cubic LiH (lithium hydride) in Fm-3m, +0.8% [111] uniaxial strain | PBEsol+D3(BJ) | static dielectric constant: 13.0 [lab value: unstrained LiH (Fm-3m): static permittivity = 13.2 (298 K, lithium-6 isotope)]
chalcopyrite AgAlS2 in I-42d | DFT-PBE | static dielectric constant: 8.4